interstitial H near the interface of Si3N4 with GaN of either polarity, 0.0 Å into the amorphous Si3N4 from interface 2, the N face, (000-1), of GaN against Si3N4, bonded to 1 N at charge +1, bonded to 1 N at charge -1 / TASK (remark: one site in one model; shallow levels aren't counted; the defect moves or rebonds away from this site; the H stays a proton, with its electrons on the stack's own atoms) / stable charge with the Fermi level at the VBM of GaN 1 e / stable charge with the Fermi level at the CBM of GaN -1 e